Simulation summary

HSE06 predicts that Cs2RuF2IBr3 in Fmm2 has a mean nearest-neighbour (NN) separation for iodine of 2.698 Å.

r2SCAN+rVV10 gives Mo2O2I7Cl in P1 a mean nearest-neighbour (NN) separation for iodine of 2.710 Å.